Simulation summary

[DFT-r2SCAN] SnAuPtPd (space group F-43m): nearest neighbours (Pd–Au) = 2.80 Å, nearest neighbours (Pd–Sn) = 2.80 Å, nearest neighbours (Pt–Au) = 2.80 Å